Calculated properties

I4/mmm ZrAl3(001) on P4mm BaTiO3(100) | r2SCAN+rVV10 (remark: this method failed a lab check: work of separation) | ideal work of separation (W_sep) 2.66 J/m^2
Mo(110) [Im-3m]/ZrO2(001) [P4_2/nmc] stack, fit 3 | r2SCAN+rVV10 (remark: this method failed a lab check: work of separation) | ideal work of separation (W_sep) 2.24 J/m^2
CaF2(111) [Fm-3m]/CaZnF4(101) [I4_1/a] stack, fit 2 | r2SCAN+rVV10 | ideal work of separation (W_sep) 0.808 J/m^2 | minimum atom–atom distance between film and substrate 1.97 Å | interface dipole -0.358 eV
Fm-3m KBr(100) on Pbam Ca2SnO4(010), fit 3 | r2SCAN+rVV10 | ideal work of separation (W_sep) 0.711 J/m^2 | minimum atom–atom distance between film and substrate 2.53 Å | interface dipole 0.162 eV